Simulation summary

[r2SCAN] FeScI [F-43m, No. 216], NSP calculation: ρ_calc = 6.97 g/cm3, E_coh = 3.13 eV per atom
[r²SCAN+U] MnAl2O4 spinel: ρ_calc = 4.15 g/cm3, E_hull (compound itself excluded from the hull) = -35 meV atom⁻¹; vs experiment: density 4.12 g/cm³
[r²SCAN, from the optical spectrum] Li3In3Ge2 [P6_3/mcm, No. 193]: ħω_p (Drude) = 6.34 eV
[r2SCAN] LaTa3O6 [P6_3/mcm, No. 193]: atomic volume = 14 Å³ per atom
[r2SCAN] Li3B5O8(OH)2 [P4_12_12, No. 92]: formation enthalpy = -2.4 eV per atom; vs experiment: Li3B5O8(OH)2 (I): formation enthalpy -4724.1 kJ/mol
[r²SCANh] Bi6ThO12 [P1, No. 1]: calculated min. direct gap = 2.70 eV, calculated fundamental gap including spin–orbit effects = 2.57 eV, ρ_calc = 9.24 g/cm3, E_hull (compound itself excluded from the hull) = 43 meV atom⁻¹
[r2SCAN] Be10O7N2(11-20) [P3m1, No. 156]: valence band maximum below the vacuum level = 5.2 eV
[r²SCAN+rVV10] PbSn3O8 [Immm, No. 71]: largest principal effective mass of holes = 2.01 mₑ, energy separation to the next band at the valence band maximum = 0.73 eV, minimum energy spacing between the highest and second-highest valence bands near the band edge = 0.51 eV, energy separation between the VBM and the opposite-spin valence band edge = 0.00 eV
[r²SCAN with independent particles and HSE06's gap, where absorption reaches 1 per μm] Dy6ZnTiO12 [Cm, No. 8], gap: HSE06, wavelength: 589, thickness: 500 (remark: by direct transitions alone, 0.18 eV above the indirect gap): absorption onset (α = 1 μm⁻¹) = 5.32 eV
[r2SCAN] ordered AgGeSbSe2.5S0.5 [P2_1, No. 4]: shear modulus G = 12 GPa, tensile modulus = 32 GPa
[r²SCAN, for one domain at 0 K] Ba2MoO5 [Pna2_1, No. 33]: abs(d33) = 27.7 pC/N
[HSE06] CdTeSe [P2_13, No. 198]: calculated min. direct gap = 1.44 eV
[anisotropic Eliashberg theory in r²SCAN] Hf5TiN5 [C2/m]: superconducting transition temperature from anisotropic Eliashberg theory with the r2SCAN functional = 5.9 K
[r2SCAN] Mo4O9F3 [R3, No. 146] (remark: the magnetic order is undecided): net magnetization = 0.0 Bohr magnetons per atom
[r2SCAN] AgMg2GaS4 [I-42m, No. 121]: net magnetization = 0.0 Bohr magnetons per atom
[Boltzmann equation in r²SCAN] ordered Cd0.15Zn0.85O [P-4, No. 81]: maximum-to-minimum directional phonon thermal conductivity ratio at room temperature from the r²SCAN functional = 1, lattice thermal conductivity along the least conductive direction at room temperature (r2SCAN) = 12.58 W/m-K, r2SCAN average phonon linewidth-to-frequency ratio at room temperature = 0.9 %, average lattice thermal conductivity at room temperature from the Boltzmann transport equation with r2SCAN = 12.73 W/m-K
[r²SCAN+U] SmCuO3 [Pnma, No. 62]: bulk elastic modulus = 131 GPa
[r2SCAN] TeO2 [Pa-3, No. 205]: net magnetization = 0.0 Bohr magnetons per atom
[r²SCAN with the gap of HSE06, with independent particles] Hf2TiO6 [P4_2/mnm, No. 136]: k (film, λ = 532 nm) = 0.00, film n at 532 nm = 2.21
[r2SCAN] KInTe [Pnma, No. 62]: bulk elastic modulus = 15 GPa
[r²SCAN+rVV10] Be6SnTe8 [P-42m, No. 111]: ρ_calc = 5.27 g/cm3, E_hull (compound itself excluded from the hull) = 30 meV atom⁻¹, E_coh = 3.50 eV per atom
[HSE06] Ge4Se [Immm]: calculated bandgap = 0.4 eV
[perturbation theory (r²SCAN)] CaSn4Te5 [I4/m, No. 87], temperature: 600, bands: hse06, carriers: holes, doping: 19: high-frequency dielectric constant used as input to AMSET = 30.3
[r2SCAN] ScHfN2 [I4_1/amd, No. 141]: shear modulus G = 190 GPa, tensile modulus = 456 GPa
[r2SCAN] FeCoBe2 [I4/mmm]: ρ_calc = 5.81 g/cm3, E_hull (compound itself excluded from the hull) = 124 meV atom⁻¹, E_coh = 4.35 eV per atom, total density of states (TDOS) at EF = 0.51 per eV per atom
[r2SCAN] Co5Ni7 [Cmmm], (041) surface: E_surf = 2.5 J/m2
[r2SCAN] W3O8 [Pbam]: bulk elastic modulus = 209 GPa
[r2SCAN] SrLaGaSnO6 [Pc]: formation enthalpy = -2.7 eV per atom
[HSE06] CuAu-ordered In0.5Al0.5As [P-4m2, No. 115]: calculated bandgap = 1.5 eV
[r2SCAN] Al6As4O15 [P-1]: bulk elastic modulus = 78 GPa
[r2SCAN] CuBeAlO3 [P3m1, No. 156]: net magnetization = 0.0 Bohr magnetons per atom
[r2SCAN] KBaHfTaO6 [F-43m, No. 216]: net magnetization = 0.0 Bohr magnetons per atom